Computed values

crystal; symmetry; case; theory; refractive index at 589 nm with excitons; measured
HfSnO4; Cmmm, no. 65; biaxial ε_∥ = -0.75%, (100) plane; HSE06+BSE; 2.073; -
CsAlTe2; I4/mcm, no. 140; -; G0W0+BSE; 2.468; -
NaGaO2; I-42d, no. 122; biaxial ε_∥ = -1%, (100) plane; HSE06+BSE; 1.863; -
NaLiSe; P4/nmm, no. 129; -; HSE06+BSE; 2.460; -
ordered SrS0.5Se0.5; P4/mmm, no. 123; biaxial ε_∥ = -1.5%, (110) plane; HSE06+BSE; 2.466; -
BN; F-43m; -; HSE06+BSE; 2.242; refractive index = 2.12 (cubic)
ordered Ga0.75Al0.25N; Amm2, no. 38; uniaxially strained by +3% along [001], zero transverse strain; HSE06+BSE; 2.435; -
Tl2H2I3Br; Fmm2, no. 42; -; HSE06+BSE; 2.635; -
beta-CuI; P-3m1, no. 164; -; HSE06+BSE; 2.492; CuI (F-43m): refractive index = 2.321 (at 632.8 nm)
Ba3ZrSn2O9; P-3m1, no. 164; -; HSE06+BSE; 2.162; -
Cs2HgSe; Fm-3m, no. 225; -; evGW0+BSE; 2.963; -
Ba2ZrGeO6; Fm-3m; on the lattice of Ba2ZrSnO6; HSE06+BSE; 2.188; -
ScInAl2N4; Cm, no. 8; -; HSE06+BSE; 2.628; -
Zn4TaPN6; Cm, no. 8; -; HSE06+BSE; 2.512; -
ordered Ga0.5Al0.5N; C2/m, no. 12; same cell size and shape as ScAlN2; HSE06+BSE; 2.508; -
CaGa2O4; Fd-3m, no. 227; -; HSE06+BSE; 1.950; CaGa2O4 (phase not stated): refractive index = 1.751 (at 589 nm, least principal value)